At the r2SCAN meta-GGA level, tetragonal BaSr2CaRh (P4/mmm, #123) shows a magnetization M of 0.23 μB/atom. According to r2SCAN meta-GGA, CaAg5SbO6 (P-31c) has a mh (∥ ab) of 1.6 mₑ and a c-axis hole effective mass of 1.4 mₑ.